## hafnium tantalum silicide HfTa3Si2 (Fmm2, #42), neutral antisite Hf on the Ta sublattice (next to 4 Hf, 4 Si and 7 Ta), pure-element reservoirs, 36-atom supercell
r²SCAN+SOC results
remark: doubtful: it includes the strain energy of another functional's geometry
defect formation energy: -0.19 eV

## Y2Cu2O2SeS (Imma, #74)
PBEsol results
E_form: -2.06 eV atom⁻¹

## calcium aluminum selenide Ca2Al2Se5 (P-3m1, #164), neutral interstitial Se, 36-site supercell
HSE06+D3(BJ) results
calculated max. energy gap near E_F: 1.793 eV
calculated HOMO-LUMO gap: 1.793 eV

## KBaSb (P63/mmc), (10-10) surface, 10.3 Å film
r²SCAN results
mean nearest-neighbor separation: 3.360 Å
slab thickness d between the centres of the outermost atoms: 8.794 Å
separation of the closest pair of atoms: 3.304 Å

## Ta-Nb-Mo compound TaNb2Mo3 (Amm2, #38), (010) surface plane, film thickness 4.8 Å
MS-B86bl results
work function φ: 3.55 eV

## manganese cobalt silicide MnCo2Si (P4/mmm, #123)
GAM results
remark: doubtful: the average over energy may be far from the value at the Fermi level itself, and can even change the other way
spin polarisation in the vicinity of the Fermi level: 39.02 %

## Hf3S4Se2 (P31m, #157)
HSE06+D3 results
calculated minimum direct band gap: 2.416 eV

## lead(IV) oxide (Pnma, #62), Si atom occupying a Pb lattice site, site fraction 1/8
vdW-DF-cx results
remark: doubtful: it includes the strain energy of another functional's geometry
energy of substitution: -3.86 eV

## Ti-Rh-Co compound Ti4Rh3Co (P4/mmm, #123), Hf atom occupying a Ti lattice site (13-fold site), site fraction 1/16
MACE-MPA-0 (machine-learned potential) results
energy of substitution: 0.07 eV

## hafnium zirconium nitride Hf5Zr3N4 (Cm, #8)
PBEsol results
v_L (polycrystal): 4.999 km s⁻¹
transverse sound velocity v_t of the polycrystalline aggregate: 2.619 km s⁻¹
Debye temperature Θ_D from the average sound velocity: 349.8 K

## HfTiNbMn3 (I4/mmm)
PBEsol+DMFT results
calculated band gap: 0.00 eV

## Ta2Nb4As3P3 (Cm, #8), Si atom occupying a P lattice site (next to 5 Nb and 1 Ta), site fraction 1/9
r²SCAN results
electronic DOS in a window of about ±0.4 eV centered on the Fermi energy: 0.273 states/eV per atom

## Pt-Ni-Cu compound Pt4NiCu4, (001)-cut slab, about 7 Å thick, orientation given in the ordered crystal's axes, with lithium in place of the outermost copper
HSE06 results
electronic DOS in a window of about ±0.2 eV centered on the Fermi energy: 0.341 states/eV per atom

## vanadium nickel germanide VNiGe (Pnma, #62), (001) surface plane, film thickness 14.0 Å
r²SCAN results
surface energy γ: 2.16 J/m^2

## Ga3InAs3Sb (Cm, #8)
PBEsol results
remark: doubtful
k at 589 nm: 1.751

## Sn2GeSi3N8 (R3m, #160), neutral vacancy on the Si sublattice, pure-element reservoirs, 28-atom supercell
GAM results
remark: doubtful: it includes the strain energy of another functional's geometry
defect formation energy: 7.87 eV